DFT results

Formula, Symmetry, Theory, Remark, Result
YHfZr, P3m1, HSE06 hybrid DFT, -, volume per atom 25.9 Å3/atom
trigonal MgCd2Zn3O6, "P3m1, #156", r2SCAN meta-GGA, -, reciprocal of the direction-averaged inverse hole effective mass 0.715 mₑ
trigonal CsCu3SSe, "P3m1, #156", r2SCAN meta-GGA, without LO-TO splitting, highest phonon wavenumber at q = 0 (without LO–TO splitting) 406 cm⁻¹
trigonal Cu3Al3SeS5, "P31m, #157", r2SCAN meta-GGA, -, maximum phonon frequency at Γ (simulation cell) 519.6 cm⁻¹; ΔH_mix relative to CuAlSe2 (P3m1) and CuAlS2 (P3m1) 12.53 meV per atom